Calculated properties

Calculations on the reaction Si-H* + HfCp(NMe2)3 → Si-NMe2* + HfH(C5H5)(NMe2)2 (HfCp(NMe2)3 = (cyclopentadienyl)tris(dimethylamido)hafnium) on hydrogen-terminated 4H-SiC(0001) surface with one H bonded to each topmost Si (0.98 nm² surface unit cell) with r²SCAN+rVV10 (remark: on the hexagonally stacked one of this polytype's two terraces) yield a net Bader charge of the reacting Si atom at the TS of 2.83 e, a net Bader charge of the reacting H atom at the TS of -0.60 e, a net Bader charge of the reacting Hf atom at the TS of 2.34 e and a net Bader charge of the reacting N atom at the TS of -1.41 e.